We ran a search for the first decomposition (r2SCAN+U), in part estimated by learned potentials on Ba3Mn2O8 (R-3m) and found that its mass of O2 liberated in step 1 per unit mass of starting material is 1.6 %.

When vanadium dioxide (Pmmn) is calculated with a learned potential, which relaxed it where DFT didn't, the MLIP-relaxed volume is 10.80 A^3/atom, the formation energy ΔEf predicted by a machine-learned interatomic potential (MLIP) for its own relaxed structure is -2.395 eV atom⁻¹ and the energy above the convex hull after relaxation with a machine-learned potential alone is 91 meV atom⁻¹.

We ran DFT-r2SCAN on KCuMoS4 (I-4) and found that its E_form is -0.84 eV atom⁻¹.

When Sc2(SO3)3 (P63/m) is calculated with DFT-r2SCAN, the V/N is 15.3 A^3/atom.

When lithium zinc thiophosphate (I-4) is calculated with DFT-HSE06, the calculated Eg^dir is 3.98 eV.

We ran r2SCAN+rVV10 on MnGaSb2O6 (P-1) and found that its net magnetic moment μ is 0.00 μ_B/atom.

When Rb2NaLiTe2 (P4/nmm) is calculated with r2SCAN+rVV10, the net magnetic moment μ is 0.00 μ_B/atom.

When NaPt3TlPb (P63/mmc) is calculated with r2SCAN+rVV10, the net magnetic moment μ is 0.00 μ_B/atom.

When Sr2PdO3 (Immm) is calculated with DFT-PBE, the E_form is -2.05 eV atom⁻¹.

When Rb2Mn3Te4 (Ccce) is calculated with r2SCAN+rVV10, the ρ is 4.76 g/cm3, the energy relative to competing phases is -61 meV atom⁻¹ and the cohesive energy per atom is 3.36 eV atom⁻¹.

We ran DFT-r2SCAN on Os2MnGe (Fm-3m) and found that its V/N is 13.5 A^3/atom.

When CsWNF4 (P4cc) is calculated with DFT-r2SCAN, the net magnetic moment μ is 0.00 μ_B/atom.

When Na2FeRuO4 (P2/m) is calculated with r2SCAN+U, the ρ is 5.20 g/cm3 and the energy relative to competing phases is 24 meV atom⁻¹.

We ran r2SCAN+rVV10 on Mn5Ni4Be2Sb (P4/mmm) and found that its V/N is 12.4 A^3/atom.

We ran DFT-r2SCAN on LiFeS2 (I222) and found that its maximum magnetic moment on an individual atom is 3.31 μB, its spontaneous magnetization is 0.00 T and its magnetic energy difference ΔE = E_other − EFM (lowest-energy other order) is -565 meV per magnetic atom.

We ran r2SCAN+rVV10 on CaNi5Sn2 (I4/mcm) and found that its ρ is 7.22 g/cm3, its energy relative to competing phases is 268 meV atom⁻¹, its cohesive energy per atom is 4.23 eV atom⁻¹ and its total density of states (TDOS) at EF is 1.13 per eV per atom.

When Na2HfO3 (C2/m) is calculated with DFT-PBE, the net magnetic moment μ is 0.00 μ_B/atom.

When Gd2WO6 (Ccce) is calculated with r2SCAN+rVV10, the E_form is -3.27 eV atom⁻¹. Experiment gives Gd2WO6 (C2/c) a formation enthalpy of -2824 kJ/mol.

When Cs2KOsO6 (Imm2) is calculated with DFT-r2SCAN, the V/N is 18.6 A^3/atom.

When Ho2PoS2 (Immm) is calculated with r2SCAN+rVV10, the E_form is -2.04 eV atom⁻¹.

We ran DFT-PBE on MnCoRhGe (F-43m) and found that its V/N is 13.0 A^3/atom.

When elpasolite Rb2KGaF6 is calculated with DFT-HSE06, the calculated Eg^dir is 8.29 eV, the ρ is 3.74 g/cm3 and the energy relative to competing phases is -13 meV atom⁻¹.

When cinnabar-type mercuric selenide is calculated with optB86b-vdW, the net magnetic moment μ is 0.00 μ_B/atom.

We ran DFT-r2SCAN on NaBa2InO2(O2)2 (C2) and found that its V/N is 15.2 A^3/atom.

We ran DFT-HSE06 on RbAg2VS4 (I-42m) and found that its calculated Eg^dir is 0.57 eV.

When NaTlSe2 (I4/mcm) is calculated with HSEsol, the calculated Eg^dir is 1.72 eV, the ρ is 6.33 g/cm3 and the energy relative to competing phases is 1 meV atom⁻¹.

We ran DFT-r2SCAN on Rb2CuO2 (I4/mmm) (remark: the magnetic order is undecided) and found that its maximum magnetic moment on an individual atom is 0.41 μB and its spontaneous magnetization is 0.00 T.

When CaNiSi (Pnma) is calculated with DFT-r2SCAN, the E_form is -0.51 eV atom⁻¹.

We ran DFT-r2SCAN on YMgS2F (P4/nmm) and found that its net magnetic moment μ is 0.00 μ_B/atom.

When CoNi2Pt (I4/mmm) is calculated with DFT-r2SCAN, the E_form is -0.07 eV atom⁻¹.

We ran DFT-r2SCAN on Ti3Cr3SbAs2 (P-62m) and found that its E_form is -0.46 eV atom⁻¹.

When CrMoCl6 (Fdd2) is calculated with DFT-PBE, the ρ is 2.93 g/cm3, the energy relative to competing phases is 35 meV atom⁻¹ and the cohesive energy per atom is 3.41 eV atom⁻¹.